Simulation summary

Ni8Sn intermetallic (I4/mmm), (001) in-plane biaxial strain of -1.5%; HSE03 (remark: doubtful); strain energy per atom 5.420 meV per atom; average in-plane normal stress (+ tensile, − compressive) -4.936 GPa
Li4NCl (R-3m), (0001) in-plane biaxial strain of -1%; GGA-PBEsol; strain energy per atom 0.928 meV per atom; average in-plane normal stress (+ tensile, − compressive) -1.205 GPa
β-BeO, +2.4% biaxial (001) strain at constant perpendicular cell length; r²SCAN+rVV10; strain energy per atom 11.25 meV per atom; average in-plane normal stress (+ tensile, − compressive) 10.71 GPa
gallium aluminum nitride (GaAl5N6) (P3m1), -1% [0001] uniaxial strain; PET-OMat-S (machine-learned potential); strain energy per atom 1.373 meV per atom; σ_uniaxial (tensile > 0) -4.006 GPa
CdHgSeTe (R3m), (0001) in-plane biaxial strain of +3%; r²SCAN; strain energy per atom 13.43 meV per atom; average in-plane normal stress (+ tensile, − compressive) 2.155 GPa
Mg3BN3 (P4/mmm), (001) in-plane biaxial strain of +1%; GGA-PBEsol; strain energy per atom 1.737 meV per atom; average in-plane normal stress (+ tensile, − compressive) 2.646 GPa
In2AlBAs4 (Amm2), (001) in-plane biaxial strain of +1.5%; r²SCAN0; strain energy per atom 3.788 meV per atom; average in-plane normal stress (+ tensile, − compressive) 1.754 GPa
cinnabar (HgS) (P3_221), (11-20) in-plane biaxial strain of -0.8%; r²SCAN+D3(BJ); strain energy per atom 0.506 meV per atom; average in-plane normal stress (+ tensile, − compressive) -0.427 GPa